Simulation summary

Cs2O (R-3m), (11-20) surface, 8.5 Å film / r2SCAN (remark: doubtful: it includes the strain energy of another functional's geometry) / surface energy: 0.19 J/m2
(100) BaZrGe2 surface (Pmn2_1, no. 31), 3.9 Å slab / LDA / surface energy: 0.94 J/m2
(111) Mg3Cd surface (Pm-3m, no. 221), 7.5 Å slab / LDA / surface energy: 0.66 J/m2
Al2PSb (P3m1), (11-20) surface, 8.2 Å film / PET-MAD-S 1.6 (machine-learned potential) / surface energy: 0.55 J/m2
(110) L10 NiPt surface, 9.5 Å slab / WC (remark: doubtful: it includes the strain energy of another functional's geometry) / surface energy: 2.41 J/m2
(0001) omega-phase zirconium surface, 14.5 Å slab / SevenNet-0 (machine-learned potential) / surface energy: 1.61 J/m2 [measured: Zr (α (hcp), P63/mmc): mean surface energy 1.9 J/m²]
Sr-122 (SrFe2As2) (I4/mmm, no. 139), (101) surface, 7.5 Å slab / r2SCAN (remark: doubtful: it includes the strain energy of another functional's geometry) / surface energy: 0.47 J/m2
(100) KLaTiO4 surface (P4/nmm, no. 129), 9.5 Å slab / r2SCAN+rVV10 / surface energy: 1.11 J/m2
(100) WGeSi surface (Ibam, no. 72), 12.0 Å slab / PBEsol / surface energy: 2.27 J/m2
(11-20) PtCuAl3 surface (P3m1, no. 156), 8.4 Å slab / PBEsol / surface energy: 1.37 J/m2
LiAsSe2 (C2/m), (110) surface, 16.2 Å film / PBE+D3 (remark: doubtful: it includes the strain energy of another functional's geometry) / surface energy: 0.27 J/m2
Sb4SeTe5 (C2/m), (010) surface, 8.5 Å film / PET-MAD-S 1.6 (machine-learned potential) / surface energy: 0.22 J/m2
TiMoC (I-4m2), (100) surface, 8.5 Å film / PBEsol / surface energy: 2.39 J/m2
(11-20) B2AlAsSb2 surface (P3m1, no. 156), 5.7 Å slab / SevenNet-l3i5 (machine-learned potential) / surface energy: 0.63 J/m2
(11-20) In3Ga2As3Sb2 surface (R3m, no. 160), 8.6 Å slab / r2SCAN / surface energy: 0.47 J/m2
Li2AuNiO4 (I-4m2), (100) surface, 6.5 Å film / PW91 / surface energy: 0.43 J/m2
lithium bismuthide (Li3Bi) (P6_3/mmc, no. 194), (10-10) surface, 8.3 Å slab / PBEsol (remark: doubtful: it includes the strain energy of another functional's geometry) / surface energy: 0.92 J/m2
(010) MgHf2O5 surface (Cmcm, no. 63), 10.4 Å slab / SevenNet-0 (machine-learned potential) / surface energy: 1.56 J/m2
(100) pyrite palladium diselenide surface, 12.4 Å slab / PBE (remark: doubtful: it includes the strain energy of another functional's geometry) / surface energy: 0.09 J/m2
(001) Th2S3-type titanium(III) oxide surface, 8.1 Å slab / LDA (remark: doubtful: it includes the strain energy of another functional's geometry) / surface energy: 2.42 J/m2
(100) MnFeNi2 surface (I-4m2, no. 119), 5.3 Å slab / PBEsol (remark: doubtful: it includes the strain energy of another functional's geometry) / surface energy: 2.83 J/m2
(100) orthorhombic ruthenium diboride surface, 4.3 Å slab / MACE-MPA-0 (machine-learned potential) / surface energy: 2.41 J/m2
copper aluminum ditelluride (CuAlTe2) (R-3m, no. 166), (11-20) surface, 5.9 Å slab / PBEsol / surface energy: 0.64 J/m2
indium bismuthide (InBi) (P6_3/mmc, no. 194), (11-20) surface, 8.7 Å slab / PBE / surface energy: 0.22 J/m2
(11-20) Ti2InC surface (P6_3/mmc, no. 194), 6.2 Å slab / r2SCAN (remark: doubtful: it includes the strain energy of another functional's geometry) / surface energy: 2.32 J/m2
(11-20) GaAlN2 surface (P3m1, no. 156), 7.9 Å slab / PBE / surface energy: 1.93 J/m2
(11-20) Zr2Rh2BiSb surface (R3m, no. 160), 9.0 Å slab / PBE / surface energy: 1.42 J/m2
(110) TaNbC2 surface (P4/mmm, no. 123), 4.4 Å slab / LDA (remark: doubtful: it includes the strain energy of another functional's geometry) / surface energy: 2.19 J/m2
(001) rock-salt indium arsenide surface, 11.5 Å slab / PBE+D3(BJ) (remark: doubtful: it includes the strain energy of another functional's geometry) / surface energy: 0.54 J/m2 [measured: InAs (F-43m): surface energy 0.43 J/m² (single crystal, (110) face, indentation)]
TiW2 (Cmmm), (010) surface, 13.5 Å film / r2SCAN / surface energy: 2.87 J/m2
(11-20) L11 NiCu surface (R-3m, no. 166), 4.9 Å slab / PBEsol / surface energy: 2.39 J/m2
NaLiGa8 (C2/m), (010) surface, 8.4 Å film / PBEsol / surface energy: 0.67 J/m2